Task: estimate the optB88-vdW result for hexagonal La$_{2}$PdCuGe$_{2}$ (P$\bar{6}$m2) (+1.6% uniaxial strain along [1-100]).
Answer: electronic DOS in a window of about ±0.2 eV centered on the Fermi energy 0.607 states/eV per atom